Task: estimate the harmonic transition-state theory on RPBE//rev-vdW-DF2 result for SiHCl3* → SiHCl2* + Cl* on Si-terminated TaSi2(10-12) with 7.9 Cl nm⁻² preadsorbed (1.53 nm² cell) (remark: the surface itself rearranges; the layer rearranges into a lower form than its reference; the layer has a lower arrangement that the search missed; counts from the reactant's rearranged layer; the top may be too high, as its layer is in a higher form than the reactant's; may include a further rebuilding of the surface; may be too fast, as any rise to the separated fragments isn't counted; the reactant is unbound in this method, so this means little).
Answer: log₁₀ of the forward rate constant k_f (s⁻¹) at 200 °C -18.8, log₁₀ of the forward rate constant k_f (s⁻¹) at 300 °C -13.5 and log₁₀ of the forward rate constant k_f (s⁻¹) at 400 °C -9.8